Simulation summary

With HSEsol, we obtain for the (110) surface of Fe5Co3PtNi (space group P4mm) (5.8 Å film) a work function of 4.90 eV. With LDA, we obtain for the (110) surface of SrCa2Al (space group P4/mmm) (5.3 Å film) a work function of 2.02 eV. Calculations on a sheet of Hf3Te2 (space group I4/mmm) (3-layer stack) with vdW-DF3-opt2 yield a work function of 4.25 eV. With r2SCAN, we obtain for the SrTaIr2Al(100) surface (space group I-4m2) (6.3 Å thick) a work function of 3.84 eV.